Relaxed structures from a DFT study of these cases:
- (1,3-cyclohexadiene)(methylcyclopentadienyl)iridium adsorbed on a full inhibitor layer of (dimethylamino)trimethylsilane (bound by SiMe3(NMe2) + H* → SiC3H9* + C2H7N; 2.8 per nm²) on amorphous SiO2 with 4.1 OH per nm²
- the reaction O-H* + Ir(MeCp)(chd) → O-Ir(chd)* + MeCpH (Ir(MeCp)(chd) = (1,3-cyclohexadiene)(methylcyclopentadienyl)iridium) at a full inhibitor layer of (dimethylamino)trimethylsilane (bound by SiMe3(NMe2) + H* → SiC3H9* + C2H7N; 2.8 per nm²) on amorphous SiO2 with 4.1 OH per nm²
- the reaction O-[C3H9Si]* + Ir(MeCp)(chd) → O-Ir(chd)* + [C3H9Si]MeCp (Ir(MeCp)(chd) = (1,3-cyclohexadiene)(methylcyclopentadienyl)iridium) at a full inhibitor layer of (dimethylamino)trimethylsilane (bound by SiMe3(NMe2) + H* → SiC3H9* + C2H7N; 2.8 per nm²) on amorphous SiO2 with 4.1 OH per nm²
- the reaction O-H* + Ir(MeCp)(chd) → O-Ir(MeCp)(chd·H)* (Ir(MeCp)(chd) = (1,3-cyclohexadiene)(methylcyclopentadienyl)iridium) at a full inhibitor layer of (dimethylamino)trimethylsilane (bound by SiMe3(NMe2) + H* → SiC3H9* + C2H7N; 2.8 per nm²) on amorphous SiO2 with 4.1 OH per nm²
- (1,3-cyclohexadiene)(methylcyclopentadienyl)iridium adsorbed on a full inhibitor layer of (dimethylamino)trimethylsilane (bound by SiMe3(NMe2) + H* → SiC3H9* + C2H7N; 2.8 per nm²), less one molecule per cell, on amorphous SiO2 with 4.1 OH per nm²
- the reaction O-H* + Ir(MeCp)(chd) → O-Ir(chd)* + MeCpH (Ir(MeCp)(chd) = (1,3-cyclohexadiene)(methylcyclopentadienyl)iridium) at a full inhibitor layer of (dimethylamino)trimethylsilane (bound by SiMe3(NMe2) + H* → SiC3H9* + C2H7N; 2.8 per nm²), less one molecule per cell, on amorphous SiO2 with 4.1 OH per nm²
- the reaction O-H* + Ir(MeCp)(chd) → O-Ir(MeCp)(chd·H)* (Ir(MeCp)(chd) = (1,3-cyclohexadiene)(methylcyclopentadienyl)iridium) at a full inhibitor layer of (dimethylamino)trimethylsilane (bound by SiMe3(NMe2) + H* → SiC3H9* + C2H7N; 2.8 per nm²), less one molecule per cell, on amorphous SiO2 with 4.1 OH per nm²
- the reaction O-[C3H9Si]* + Ir(MeCp)(chd) → O-Ir(chd)* + [C3H9Si]MeCp (Ir(MeCp)(chd) = (1,3-cyclohexadiene)(methylcyclopentadienyl)iridium) at a full inhibitor layer of (dimethylamino)trimethylsilane (bound by SiMe3(NMe2) + H* → SiC3H9* + C2H7N; 2.8 per nm²), less one molecule per cell, on amorphous SiO2 with 4.1 OH per nm²

They can include metastable forms and reference structures, such as a clean host or a free molecule. Learned potentials proposed many of the starting structures, and made any amorphous part.

A slab (C21H51IrO60Si32), relaxed in r2SCAN+rVV10 with the first 34 atoms held:
165
Lattice="12.0481 0 0 -0.1842 12.0409 0 0 0 30" pbc="T T F"
H 6.495 8.504 6
H 1.397 2.37 6.221
H 5.891 4.253 6.189
H 11.44 11.547 6.236
O 0.269 11.591 6.618
O 0.771 2.226 6.933
O 8.161 3.645 7.092
H 10.633 4.226 7.212
Si 6.606 3.958 7.436
Si 6.571 8.685 7.449
Si 0.771 0.764 7.654
O 7.192 10.182 7.744
H 2.94 4.14 7.884
Si 9.444 3.98 8.027
O 5.941 2.668 8.148
O 7.549 7.546 8.092
O 5.076 8.57 8.086
O 2.237 0.405 8.21
O 6.488 5.182 8.481
O 9.145 0.083 8.704
O 11.695 0.874 8.784
O 9.067 5.368 8.81
O 3.884 10.753 8.875
O 9.703 2.679 8.951
Si 7.654 6.183 8.968
Si 7.948 10.878 9.001
Si 3.326 0.06 9.346
Si 10.2 1.178 9.301
Si 4.285 9.267 9.312
O 8.806 9.659 9.647
O 2.968 8.441 9.835
O 6.863 11.426 10.101
O 5.329 9.28 10.562
O 2.308 11.819 10.685
Si 3.015 4.302 9.327
O 3.044 5.899 9.45
O 4.472 1.16 9.661
Si 5.357 2.515 9.658
O 4.374 3.739 9.993
O 1.796 3.619 10.15
O 7.286 6.453 10.516
Si 2.864 7.019 10.568
O 6.541 2.638 10.763
O 10.336 1.097 10.907
Si 9.212 9.476 11.212
O 1.418 6.776 11.259
O 11.736 3.274 11.55
O 10.693 10.008 11.502
O 4.142 7.037 11.583
O 9.042 3.184 11.746
Si 1.303 3.325 11.668
O 9.006 7.958 11.704
Si 7.113 11.473 11.72
Si 10.451 2.371 11.915
Si 7.667 7.078 11.944
Si 4.97 8.408 11.921
Si 7.601 2.46 11.969
Si 1.992 0.294 12.129
O 7.899 0.877 12.071
O 8.204 10.366 12.093
O 1.97 1.929 12.201
O 0.306 11.833 12.363
O 6.41 7.967 12.531
O 1.707 4.582 12.646
Si 1.181 6.13 12.734
Si 11.384 10.636 12.824
O 5.915 11.21 12.784
O 3.984 9.257 12.877
O 7.975 5.951 13.05
O 11.717 6.153 13.314
O 2.73 11.619 13.26
O 10.696 1.874 13.421
O 7.079 2.868 13.447
O 0.197 9.395 13.409
O 1.946 7.214 13.691
O 10.312 11.309 13.856
Si 3.348 10.285 13.958
Si 1.134 8.477 14.362
Si 5.928 11.316 14.43
Si 10.224 0.758 14.495
H 4.301 3.468 14.648
Si 8.338 6.17 14.624
H 5.274 4.943 14.724
O 9.702 7.048 14.709
O 6.097 0.842 14.811
O 8.675 1.131 14.825
Si 7.274 1.94 14.783
Si 11.229 6.548 14.841
H 6.631 7.578 14.826
O 2.271 9.495 14.892
H 1.905 1.783 14.963
O 4.513 10.742 14.957
O 7.111 10.507 15.149
H 0.879 3.21 15.204
C 4.666 4.254 15.315
O 8.716 4.806 15.396
O 7.107 6.93 15.357
O 0.124 7.761 15.409
C 1.411 2.404 15.715
H 8.051 4.16 15.718
H 3.8 4.809 15.683
O 11.375 5.286 15.84
O 11.046 0.874 15.852
H 10.551 4.774 15.889
O 7.064 2.901 16.068
H 2.196 2.861 16.322
H 9.906 10.04 16.268
H 9.167 8.464 16.546
H 1.306 11.299 16.649
Si 5.641 3.555 16.736
Si 0.262 1.405 16.782
Si 7.502 10.287 16.774
H 1.627 5.207 16.862
C 9.173 9.501 16.875
H 4.446 1.383 16.95
H 2.746 7.666 16.961
H 6.065 8.272 17.121
H 8.591 0.503 17.338
H 6.759 5.652 17.443
H 6.834 0.466 17.535
H 5.196 9.767 17.504
C 0.921 11.933 17.452
C 4.716 2.204 17.619
C 6.163 9.261 17.569
C 2.201 5.613 17.681
C 2.764 6.924 17.746
C 7.566 11.928 17.659
H 11.233 3.399 17.808
C 6.219 4.842 17.936
H 9.52 9.524 17.911
H 3.795 2.62 18.035
H 0.016 8.956 18.002
H 0.224 11.335 18.043
H 1.949 0.154 18.097
C 11.581 2.425 18.159
H 10.687 6.852 18.194
H 5.357 5.285 18.441
H 5.296 1.801 18.451
H 10.736 1.9 18.614
H 6.395 9.12 18.629
H 6.87 4.4 18.695
H 7.685 11.732 18.73
H 0.266 2.61 18.948
C 2.453 4.971 18.929
C 3.382 7.09 19.033
C 11.233 7.269 19.033
C -0.052 8.493 18.983
H 2.13 3.982 19.215
Ir 1.23 6.832 19.309
H 3.944 7.948 19.367
C 3.163 5.879 19.779
H 0.717 10.186 20.032
H 11.022 10.025 20.149
C -0.086 9.456 20.154
C 11.413 6.547 20.256
H 11.002 5.555 20.403
H 4.694 5.166 21.088
C 3.684 5.585 21.144
C 0.266 7.206 21.172
C 0.086 8.682 21.468
H 3.05 4.864 21.661
H 3.731 6.493 21.746
H 0.598 6.607 22.017
H 0.961 9.044 22.014
H 11.272 8.829 22.132

A slab (C9H36O60Si32), relaxed in r2SCAN+rVV10 with the first 34 atoms held:
137
Lattice="12.0481 0 0 -0.1842 12.0409 0 0 0 27.5" pbc="T T F"
H 6.495 8.504 6
H 1.397 2.37 6.221
H 5.891 4.253 6.189
H 11.44 11.547 6.235
O 0.269 11.591 6.618
O 0.771 2.226 6.933
O 8.161 3.645 7.092
H 10.633 4.226 7.212
Si 6.606 3.958 7.436
Si 6.571 8.685 7.449
Si 0.771 0.764 7.654
O 7.192 10.182 7.743
H 2.94 4.14 7.884
Si 9.444 3.98 8.027
O 5.941 2.668 8.148
O 7.549 7.546 8.092
O 5.076 8.57 8.086
O 2.237 0.405 8.21
O 6.488 5.182 8.481
O 9.145 0.083 8.704
O 11.695 0.874 8.784
O 9.067 5.368 8.81
O 3.884 10.753 8.875
O 9.703 2.679 8.951
Si 7.654 6.183 8.968
Si 7.948 10.878 9
Si 3.326 0.06 9.347
Si 10.2 1.178 9.301
Si 4.285 9.267 9.312
O 8.806 9.659 9.647
O 2.968 8.441 9.835
O 6.863 11.426 10.101
O 5.329 9.28 10.562
O 2.308 11.819 10.685
Si 3.012 4.303 9.329
O 3.032 5.898 9.462
O 4.471 1.161 9.661
Si 5.357 2.515 9.657
O 4.375 3.741 9.99
O 1.797 3.613 10.152
O 7.289 6.451 10.516
Si 2.857 7.023 10.576
O 6.542 2.635 10.764
O 10.341 1.098 10.906
Si 9.218 9.474 11.207
O 1.414 6.784 11.277
O 10.705 10.001 11.478
O 11.741 3.276 11.564
O 4.138 7.041 11.588
O 9.047 3.183 11.741
Si 1.309 3.329 11.673
O 9.01 7.958 11.701
Si 7.121 11.471 11.719
Si 10.455 2.37 11.916
Si 7.671 7.079 11.943
Si 4.972 8.409 11.922
Si 7.607 2.46 11.965
Si 1.997 0.298 12.13
O 7.904 0.876 12.073
O 8.213 10.366 12.087
O 1.974 1.933 12.207
O 0.311 11.835 12.366
O 6.412 7.966 12.529
O 1.721 4.587 12.645
Si 1.19 6.134 12.754
Si 11.388 10.63 12.804
O 5.926 11.206 12.783
O 3.992 9.262 12.881
O 7.986 5.954 13.05
O 2.747 11.632 13.255
O 10.69 1.865 13.422
O 7.093 2.871 13.446
O 11.736 6.131 13.363
O 0.206 9.393 13.387
O 1.953 7.225 13.705
O 10.285 11.291 13.809
Si 3.356 10.297 13.956
Si 1.142 8.497 14.362
Si 5.939 11.317 14.428
Si 10.223 0.729 14.476
H 4.274 3.525 14.61
Si 8.354 6.172 14.624
H 5.256 4.992 14.71
O 9.712 7.055 14.715
O 6.11 0.845 14.802
O 8.691 1.143 14.849
Si 7.283 1.944 14.781
H 6.642 7.574 14.828
Si 11.243 6.57 14.877
O 2.271 9.523 14.887
H 0.643 3.243 15.02
O 4.525 10.747 14.956
H 1.873 1.974 15.156
O 7.125 10.519 15.152
C 4.647 4.295 15.29
O 8.729 4.807 15.397
O 7.117 6.923 15.356
O 0.129 7.8 15.415
C 1.201 2.624 15.725
H 8.051 4.172 15.711
H 3.78 4.848 15.663
O 11.097 0.76 15.809
O 11.395 5.359 15.932
H 10.587 4.83 16.005
O 7.042 2.912 16.06
H 1.816 3.299 16.324
H 9.285 8.619 16.366
H 9.963 10.245 16.403
Si 5.608 3.558 16.701
H 4.38 1.402 16.848
Si 0.061 1.621 16.798
Si 7.523 10.308 16.775
C 9.224 9.585 16.862
H 6.21 8.222 17.143
H 1.441 11.781 17.138
H 10.197 3.103 17.332
H 8.501 0.567 17.355
H 5.233 9.666 17.447
C 4.628 2.214 17.534
H 6.721 5.636 17.464
H 6.748 0.435 17.55
C 6.227 9.227 17.563
C 7.51 11.945 17.671
C 1.013 0.369 17.789
H 3.688 2.638 17.899
C 11.031 2.676 17.896
C 6.168 4.823 17.937
H 9.509 9.448 17.909
H 11.584 3.504 18.344
H 0.154 11.756 18.347
H 5.153 1.796 18.395
H 5.307 5.263 18.444
H 1.682 0.851 18.507
H 6.427 9.137 18.634
H 10.597 2.08 18.702
H 6.806 4.365 18.697
H 7.637 11.751 18.74

A slab (C9H36O60Si32), relaxed in r2SCAN+rVV10 with the first 34 atoms held:
137
Lattice="12.0481 0 0 -0.1842 12.0409 0 0 0 27.5" pbc="T T F"
H 6.495 8.504 6
H 1.397 2.37 6.221
H 5.891 4.253 6.189
H 11.44 11.547 6.235
O 0.269 11.591 6.618
O 0.771 2.226 6.933
O 8.161 3.645 7.092
H 10.633 4.226 7.212
Si 6.606 3.958 7.436
Si 6.571 8.685 7.449
Si 0.771 0.764 7.654
O 7.192 10.182 7.743
H 2.94 4.14 7.884
Si 9.444 3.98 8.027
O 5.941 2.668 8.148
O 7.549 7.546 8.092
O 5.076 8.57 8.086
O 2.237 0.405 8.21
O 6.488 5.182 8.481
O 9.145 0.083 8.704
O 11.695 0.874 8.784
O 9.067 5.368 8.81
O 3.884 10.753 8.875
O 9.703 2.679 8.951
Si 7.654 6.183 8.968
Si 7.948 10.878 9
Si 3.326 0.06 9.347
Si 10.2 1.178 9.301
Si 4.285 9.267 9.312
O 8.806 9.659 9.647
O 2.968 8.441 9.835
O 6.863 11.426 10.101
O 5.329 9.28 10.562
O 2.308 11.819 10.685
Si 3.013 4.303 9.325
O 3.043 5.899 9.449
O 4.472 1.16 9.661
Si 5.354 2.516 9.655
O 4.371 3.739 9.991
O 1.792 3.617 10.142
O 7.292 6.453 10.516
Si 2.861 7.018 10.567
O 6.541 2.64 10.755
O 10.335 1.099 10.908
Si 9.212 9.483 11.213
O 1.413 6.773 11.255
O 10.69 10.021 11.51
O 11.738 3.273 11.556
O 4.138 7.036 11.582
O 9.039 3.188 11.745
Si 1.306 3.325 11.663
O 9.009 7.965 11.705
Si 7.112 11.478 11.719
Si 10.448 2.374 11.916
Si 7.674 7.078 11.944
Si 4.973 8.403 11.918
Si 7.598 2.466 11.963
Si 1.996 0.294 12.131
O 7.896 0.883 12.071
O 8.201 10.37 12.093
O 1.973 1.929 12.194
O 0.31 11.836 12.38
O 6.411 7.96 12.531
O 1.718 4.581 12.637
Si 1.183 6.127 12.732
Si 11.378 10.645 12.836
O 5.913 11.217 12.78
O 3.993 9.254 12.877
O 7.991 5.951 13.046
O 11.726 6.133 13.328
O 2.742 11.619 13.255
O 10.682 1.88 13.425
O 7.062 2.881 13.435
O 0.178 9.398 13.426
O 1.944 7.221 13.679
O 10.304 11.324 13.863
Si 3.353 10.283 13.954
Si 1.132 8.478 14.362
Si 5.923 11.328 14.425
Si 10.197 0.771 14.5
H 1.083 2.27 14.622
H 4.27 3.508 14.63
Si 8.355 6.15 14.622
O 9.718 7.024 14.726
O 6.071 0.857 14.798
O 8.648 1.152 14.82
Si 7.245 1.956 14.772
H 5.169 5.022 14.795
H 6.633 7.536 14.819
Si 11.249 6.528 14.859
O 2.273 9.496 14.88
O 4.518 10.737 14.956
O 7.121 10.545 15.146
C 4.592 4.272 15.343
O 8.726 4.777 15.383
O 7.119 6.901 15.356
O 0.138 7.75 15.415
H 2.444 1.977 15.697
C 1.411 2.329 15.662
H 8.044 4.156 15.715
H 3.692 4.76 15.726
O 10.99 0.899 15.875
H 1.394 3.385 15.938
H 10.597 4.748 15.915
O 11.407 5.278 15.869
O 7.014 2.918 16.056
H 9.279 8.631 16.315
H 9.97 10.251 16.38
H 1.25 11.18 16.438
Si 5.59 3.547 16.734
Si 0.287 1.313 16.751
C 9.228 9.588 16.831
Si 7.533 10.327 16.764
H 4.476 1.335 16.946
H 6.186 8.26 17.104
H 8.546 0.569 17.349
C 0.918 11.774 17.293
H 6.792 0.465 17.55
H 6.688 5.645 17.458
H 5.25 9.713 17.487
C 4.661 2.188 17.601
C 6.238 9.25 17.557
C 7.545 11.96 17.665
H 3.691 2.574 17.929
H 11.255 3.214 17.91
H 9.516 9.428 17.874
H 0.237 11.155 17.883
H 1.8 11.981 17.906
C 6.164 4.824 17.95
C 11.736 2.284 18.221
H 5.192 1.835 18.487
H 5.311 5.251 18.483
H 6.468 9.117 18.618
H 6.832 4.38 18.692
H 7.673 11.76 18.734
H 11.018 1.707 18.809
H 0.519 2.551 18.878

A slab (C21H51IrO60Si32), relaxed in r2SCAN+rVV10 with the first 34 atoms held:
165
Lattice="12.0481 0 0 -0.1842 12.0409 0 0 0 30" pbc="T T F"
H 6.495 8.504 6
H 1.397 2.37 6.221
H 5.891 4.253 6.189
H 11.44 11.547 6.235
O 0.269 11.591 6.618
O 0.771 2.226 6.933
O 8.161 3.645 7.092
H 10.633 4.226 7.212
Si 6.606 3.958 7.436
Si 6.571 8.685 7.449
Si 0.771 0.764 7.654
O 7.192 10.182 7.744
H 2.94 4.14 7.884
Si 9.444 3.98 8.027
O 5.941 2.668 8.148
O 7.549 7.546 8.092
O 5.076 8.57 8.086
O 2.237 0.405 8.21
O 6.488 5.182 8.481
O 9.145 0.083 8.704
O 11.695 0.874 8.784
O 9.067 5.368 8.81
O 3.884 10.753 8.875
O 9.703 2.679 8.951
Si 7.654 6.183 8.968
Si 7.948 10.878 9.001
Si 3.326 0.06 9.346
Si 10.2 1.178 9.301
Si 4.285 9.267 9.312
O 8.806 9.659 9.647
O 2.968 8.441 9.835
O 6.863 11.426 10.101
O 5.329 9.28 10.562
O 2.308 11.819 10.685
Si 3.008 4.301 9.327
O 3.013 5.897 9.464
O 4.469 1.163 9.662
Si 5.356 2.518 9.659
O 4.372 3.745 9.988
O 1.791 3.598 10.136
O 7.282 6.485 10.498
Si 2.844 7.022 10.58
O 6.537 2.637 10.77
O 10.337 1.102 10.909
Si 9.192 9.499 11.224
O 1.401 6.766 11.287
O 10.652 10.07 11.545
O 11.748 3.263 11.573
O 4.132 7.036 11.585
O 9.044 3.189 11.73
Si 1.317 3.313 11.661
O 9.018 7.976 11.711
Si 7.1 11.5 11.719
Si 10.447 2.375 11.925
Si 7.692 7.072 11.93
Si 4.994 8.387 11.917
Si 7.601 2.481 11.98
Si 1.987 0.292 12.12
O 7.901 0.894 12.092
O 8.163 10.369 12.102
O 1.993 1.925 12.195
O 0.289 11.876 12.377
O 6.422 7.922 12.535
O 1.755 4.562 12.632
Si 1.189 6.092 12.762
O 5.877 11.268 12.759
O 8.04 5.874 12.932
O 4.045 9.242 12.9
Si 11.368 10.686 12.857
O 2.72 11.578 13.22
O 10.67 1.882 13.437
O 7.084 2.926 13.448
O 11.764 6.02 13.431
O 0.206 9.435 13.396
O 1.939 7.209 13.693
Si 3.364 10.277 13.938
O 10.338 11.358 13.946
Si 1.13 8.485 14.334
Si 5.886 11.423 14.396
H 5.115 4.842 14.55
Si 8.536 5.795 14.474
Si 10.203 0.823 14.563
H 1.464 1.481 14.569
H 4.115 3.407 14.733
O 9.702 6.913 14.731
O 6.085 0.942 14.764
Si 7.27 2.054 14.824
O 9.133 4.331 14.819
O 8.662 1.205 14.925
Si 11.264 6.48 14.945
O 2.305 9.463 14.861
O 4.484 10.826 14.946
H 6.567 6.677 14.987
O 7.059 10.619 15.149
C 4.539 4.261 15.27
H 9.982 4.39 15.31
O 7.243 6.133 15.403
O 0.098 7.804 15.381
H 2.733 0.896 15.646
C 1.763 1.393 15.614
H 3.701 4.874 15.615
H -0.155 10.242 15.807
O 11.045 1.012 15.927
H 1.896 2.414 15.984
O 11.383 5.318 16.03
O 6.952 2.934 16.132
H 9.637 10.216 16.504
Si 0.441 0.54 16.604
Si 5.566 3.664 16.708
C 0.275 10.73 16.676
H 7.092 7.906 16.826
H 9.539 8 16.849
H 1.282 10.347 16.845
Si 7.192 10.412 16.8
H 5.492 8.653 16.867
H 11.444 3.339 16.965
H 4.237 1.586 17.097
H 8.994 3.554 17.239
C 6.519 8.735 17.239
C 8.973 10.667 17.241
H 9.189 11.737 17.269
H 6.703 0.653 17.523
H 11.706 10.454 17.533
H 5.128 11.605 17.539
C 4.531 2.454 17.684
H 7.138 5.26 17.703
H 0.05 8.22 17.695
C 6.198 11.674 17.74
H 5.502 5.892 17.817
C 9.918 7.668 17.8
C 11.027 3.565 17.936
C 6.105 4.987 17.912
H 3.617 2.967 18.004
C 9.626 3.752 18.098
Ir 10.734 5.646 18.072
H 9.214 10.246 18.22
C 11.289 7.79 18.26
H 6.484 8.618 18.326
C 0.623 0.964 18.414
H 1.032 1.949 18.616
H 5.044 2.103 18.582
H 1.32 0.226 18.822
H 0.874 4.049 18.811
H 8.133 6.746 18.757
C 9.18 7.001 18.803
H 6.348 11.501 18.81
H 6.03 4.629 18.941
H 11.73 0.856 18.957
C 11.853 4.012 18.995
H 8.23 2.745 19.353
C 9.014 3.503 19.465
C 11.396 7.193 19.533
H 1.463 7.307 19.775
H 8.506 4.389 19.852
C 10.094 6.643 19.859
H 10.26 1.936 20.188
C 11.411 3.718 20.417
C 0.569 7.168 20.382
C 10.065 2.979 20.45
H 9.828 6.157 20.785
H 0.121 3.071 20.873
H 0.665 6.234 20.935
H 11.384 4.615 21.039
H 0.527 7.98 21.114
H 9.666 2.976 21.468

A slab (C21H51IrO60Si32), relaxed in r2SCAN+rVV10 with the first 34 atoms held:
165
Lattice="12.0481 0 0 -0.1842 12.0409 0 0 0 30" pbc="T T F"
H 6.495 8.504 6
H 1.397 2.37 6.221
H 5.891 4.253 6.189
H 11.44 11.547 6.236
O 0.269 11.591 6.618
O 0.771 2.226 6.933
O 8.161 3.645 7.092
H 10.633 4.226 7.212
Si 6.606 3.958 7.436
Si 6.571 8.685 7.449
Si 0.771 0.764 7.654
O 7.192 10.182 7.744
H 2.94 4.14 7.884
Si 9.444 3.98 8.027
O 5.941 2.668 8.148
O 7.549 7.546 8.092
O 5.076 8.57 8.086
O 2.237 0.405 8.21
O 6.488 5.182 8.481
O 9.145 0.083 8.704
O 11.695 0.874 8.784
O 9.067 5.368 8.81
O 3.884 10.753 8.875
O 9.703 2.679 8.951
Si 7.654 6.183 8.968
Si 7.948 10.878 9.001
Si 3.326 0.06 9.346
Si 10.2 1.178 9.301
Si 4.285 9.267 9.312
O 8.806 9.659 9.647
O 2.968 8.441 9.835
O 6.863 11.426 10.101
O 5.329 9.28 10.562
O 2.308 11.819 10.685
Si 3.009 4.301 9.327
O 3.015 5.896 9.465
O 4.47 1.163 9.662
Si 5.358 2.518 9.66
O 4.373 3.744 9.989
O 1.792 3.596 10.135
O 7.282 6.481 10.499
Si 2.842 7.022 10.58
O 6.538 2.638 10.772
O 10.338 1.103 10.909
Si 9.19 9.5 11.224
O 1.397 6.762 11.285
O 10.653 10.066 11.546
O 11.749 3.265 11.574
O 4.128 7.038 11.587
O 9.046 3.191 11.734
Si 1.317 3.313 11.66
O 9.018 7.977 11.708
Si 7.099 11.503 11.718
Si 10.448 2.375 11.926
Si 7.694 7.071 11.929
Si 4.994 8.388 11.917
Si 7.602 2.482 11.983
Si 1.985 0.291 12.12
O 7.904 0.895 12.093
O 8.16 10.369 12.102
O 1.99 1.923 12.196
O 0.289 11.87 12.378
O 6.421 7.917 12.536
O 1.759 4.56 12.63
Si 1.192 6.09 12.762
O 5.871 11.279 12.754
O 8.052 5.88 12.937
O 4.053 9.247 12.903
Si 11.368 10.68 12.859
O 2.719 11.58 13.219
O 10.673 1.883 13.439
O 11.771 6.014 13.442
O 0.203 9.429 13.403
O 7.087 2.928 13.452
O 1.948 7.211 13.682
Si 3.367 10.281 13.938
O 10.335 11.356 13.942
Si 1.141 8.481 14.332
Si 5.882 11.429 14.392
Si 8.528 5.842 14.487
Si 10.204 0.82 14.561
H 1.468 1.505 14.585
H 5.114 4.866 14.631
O 9.715 6.938 14.738
O 6.09 0.945 14.769
Si 7.274 2.058 14.83
H 4.092 3.439 14.766
O 8.667 1.209 14.928
O 9.08 4.374 14.883
H 6.552 6.752 14.888
O 2.312 9.462 14.859
O 4.479 10.841 14.949
Si 11.27 6.48 14.954
O 7.051 10.609 15.132
C 4.529 4.268 15.331
H 9.928 4.426 15.377
O 7.226 6.266 15.374
O 0.124 7.791 15.387
C 1.763 1.402 15.629
H 2.732 0.902 15.657
H 3.701 4.883 15.697
H -0.152 10.238 15.803
O 11.044 0.998 15.928
H 1.897 2.417 16.015
O 11.361 5.32 16.042
O 6.953 2.932 16.141
H 9.593 9.821 16.409
Si 0.443 0.532 16.605
Si 5.556 3.616 16.742
C 0.29 10.721 16.669
H 6.673 7.93 16.782
H 1.297 10.339 16.827
Si 7.209 10.386 16.778
H 11.37 3.307 16.925
H 8.81 7.609 17.008
H 5.251 8.947 17.037
H 9.369 11.456 17.033
H 4.271 1.508 17.08
C 9.027 10.422 17.12
C 6.313 8.831 17.274
H 11.393 8.331 17.359
H 7.019 0.706 17.519
H 6.719 5.648 17.525
H 11.73 10.445 17.533
H 9.004 3.335 17.606
H 5.345 11.801 17.609
C 4.535 2.372 17.687
C 6.425 11.763 17.753
C 11.109 3.547 17.946
C 9.408 7.408 17.878
H 3.603 2.855 18
C 6.083 4.896 17.986
Ir 10.674 5.607 18.074
C 10.787 7.804 18.075
H 9.259 10.079 18.131
C 9.755 3.607 18.343
C 0.59 0.933 18.422
H 1.036 4.22 18.434
H 5.215 5.393 18.427
H 6.398 8.678 18.354
H 5.045 2.018 18.585
H 0.951 1.928 18.659
H 1.306 0.212 18.831
C 0.024 4.132 18.819
H 6.633 4.403 18.793
H 6.607 11.572 18.817
H 11.687 0.769 18.933
C 9.023 6.667 19.016
H 8.063 6.196 19.163
H 1.25 7.869 19.173
C 11.238 7.348 19.336
C 9.41 3.398 19.804
H 8.734 2.537 19.866
C 10.153 6.578 19.909
C 0.52 7.622 19.944
H 8.842 4.236 20.217
C 11.923 3.9 20.311
H 10.902 2.038 20.484
H 0.889 6.767 20.511
C 10.658 3.09 20.648
H 0.452 8.471 20.631
H 0.742 3.323 20.656
H 11.961 4.836 20.873
H 10.152 6.112 20.882
H 10.424 3.189 21.711

A slab (C9H36O60Si32), relaxed in r2SCAN+rVV10 with the first 34 atoms held:
137
Lattice="12.0481 0 0 -0.1842 12.0409 0 0 0 27.5" pbc="T T F"
H 6.495 8.504 6
H 1.397 2.37 6.221
H 5.891 4.253 6.189
H 11.44 11.547 6.235
O 0.269 11.591 6.618
O 0.771 2.226 6.933
O 8.161 3.645 7.092
H 10.633 4.226 7.212
Si 6.606 3.958 7.436
Si 6.571 8.685 7.449
Si 0.771 0.764 7.654
O 7.192 10.182 7.743
H 2.94 4.14 7.884
Si 9.444 3.98 8.027
O 5.941 2.668 8.148
O 7.549 7.546 8.092
O 5.076 8.57 8.086
O 2.237 0.405 8.21
O 6.488 5.182 8.481
O 9.145 0.083 8.704
O 11.695 0.874 8.784
O 9.067 5.368 8.81
O 3.884 10.753 8.875
O 9.703 2.679 8.951
Si 7.654 6.183 8.968
Si 7.948 10.878 9
Si 3.326 0.06 9.347
Si 10.2 1.178 9.301
Si 4.285 9.267 9.312
O 8.806 9.659 9.647
O 2.968 8.441 9.835
O 6.863 11.426 10.101
O 5.329 9.28 10.562
O 2.308 11.819 10.685
Si 3.013 4.302 9.329
O 3.034 5.898 9.46
O 4.471 1.161 9.661
Si 5.358 2.515 9.657
O 4.376 3.741 9.991
O 1.799 3.613 10.153
O 7.288 6.452 10.515
Si 2.858 7.022 10.575
O 6.543 2.633 10.763
O 10.34 1.097 10.906
Si 9.217 9.473 11.207
O 1.415 6.782 11.275
O 10.703 10.001 11.477
O 11.741 3.275 11.564
O 4.139 7.041 11.587
O 9.047 3.182 11.743
Si 1.31 3.327 11.674
O 9.01 7.957 11.701
Si 7.12 11.471 11.719
Si 10.456 2.369 11.918
Si 7.671 7.078 11.942
Si 4.972 8.409 11.922
Si 7.607 2.458 11.966
Si 1.996 0.297 12.131
O 7.905 0.875 12.075
O 8.209 10.363 12.087
O 1.973 1.931 12.209
O 0.311 11.833 12.366
O 6.412 7.964 12.53
O 1.72 4.586 12.646
Si 1.189 6.133 12.752
Si 11.387 10.629 12.803
O 5.923 11.209 12.783
O 3.992 9.261 12.881
O 7.984 5.951 13.047
O 2.747 11.629 13.254
O 10.692 1.864 13.424
O 7.091 2.87 13.446
O 11.734 6.132 13.356
O 0.203 9.392 13.387
O 1.951 7.224 13.703
O 10.281 11.29 13.805
Si 3.355 10.295 13.958
Si 1.14 8.495 14.362
Si 5.937 11.319 14.427
Si 10.221 0.726 14.476
H 4.268 3.497 14.624
Si 8.353 6.165 14.62
H 5.234 4.975 14.717
O 9.71 7.05 14.711
O 6.106 0.847 14.803
O 8.689 1.143 14.847
Si 7.282 1.944 14.781
H 6.636 7.557 14.818
Si 11.242 6.565 14.873
O 2.269 9.52 14.887
O 4.524 10.746 14.957
H 0.677 3.229 15.056
O 7.126 10.523 15.149
H 1.882 1.937 15.199
C 4.633 4.274 15.301
O 8.731 4.8 15.392
O 7.114 6.914 15.353
O 0.127 7.795 15.413
H 8.053 4.167 15.711
H 3.761 4.818 15.674
O 11.093 0.751 15.81
C 1.215 2.595 15.763
O 11.394 5.35 15.922
H 10.584 4.824 15.995
O 7.043 2.912 16.061
H 9.299 8.644 16.305
H 1.835 3.254 16.375
H 9.971 10.269 16.437
Si 5.609 3.551 16.71
Si 0.046 1.604 16.816
C 9.227 9.583 16.85
Si 7.526 10.306 16.772
H 4.395 1.388 16.882
H 6.176 8.236 17.104
H 1.387 11.737 17.186
H 10.19 3.11 17.307
H 8.509 0.559 17.361
H 6.697 5.651 17.449
H 5.243 9.692 17.485
H 6.756 0.431 17.554
C 4.647 2.206 17.56
C 6.229 9.226 17.557
C 7.515 11.939 17.674
C 0.97 0.347 17.826
H 3.71 2.627 17.935
C 11.002 2.667 17.892
C 6.169 4.828 17.933
H 9.497 9.393 17.893
H 5.186 1.796 18.417
H 11.553 3.483 18.364
H 0.097 11.754 18.391
H 1.646 0.826 18.539
H 5.308 5.253 18.456
H 6.456 9.093 18.619
H 10.535 2.069 18.679
H 6.829 4.384 18.683
H 7.641 11.74 18.743
